Simulation summary

| crystal | system | method | remark | highest occupied level of the slab's upper half (relative to vacuum) [eV] | lowest unoccupied level of the slab's upper half (relative to vacuum) [eV] |
|---|---|---|---|---|---|
| Cl-adsorbed β-Si₃N₄(0001) (rearranged, initially bare, 4.0 atoms/nm²) | 1.50 nm² surface cell | r2SCAN+rVV10 | a rebuilt layer, which a real surface needn't reach | -5.98 | -4.63 |
| TiO₂-terminated (001) surface of tetragonal SrTiO₃, bare before adsorbing 5.0 HCl per nm² | 1.21 nm² surface cell | HSE06//r2SCAN+rVV10 | a rebuilt layer, which a real surface needn't reach | -8.37 | -4.85 |
| Si(111) slab with Cl surface coverage of 10.4 atoms per square nanometre, built from the bare (2×2) surface with adatoms and rest atoms | 1.53 nm² surface cell | r2SCAN+rVV10 | a rebuilt layer, which a real surface needn't reach; this method missed its lab check on level shifts | -6.07 | -4.88 |
| H-passivated Ge(100)-(2×1), one H per dimer atom, with 0.8 O per nm² adsorbed | 1.28 nm² surface cell | HSE06//r2SCAN+rVV10 | r2SCAN+rVV10 missed its lab check on level shifts | -5.12 | -3.36 |
| slab of GaN(0001) passivated with NH₂ on ¾ of its uppermost Ga atoms and NH₃ on the remaining ¼, at an added HF coverage of 3.8 per nm² | 1.05 nm² surface cell | HSE06//r2SCAN+rVV10 | the polar slab has an unscreened field | -6.08 | -1.85 |
| initially bare amorphous Al₂O₃ surface after substitution of 2 Br for each of 0.9 O atoms per nm² | 1.11 nm² surface cell | r2SCAN+rVV10 | a rebuilt layer, which a real surface needn't reach; one patch of a glass that a learned potential made | -7.38 | -3.44 |
| initially bare monoclinic ZrO₂ (1̄11) surface at a HCl coverage of 1.5 nm⁻² | 1.33 nm² surface cell | HSE06//r2SCAN+rVV10 | - | -7.79 | -2.53 |
| (0001) face of hexagonal La₂O₃, initially bare, after each of 5.8 O per nm² is replaced by 2 F | 1.20 nm² surface cell | r2SCAN+rVV10 | a rebuilt layer, which a real surface needn't reach; the slab may be too thin | -5.92 | -1.65 |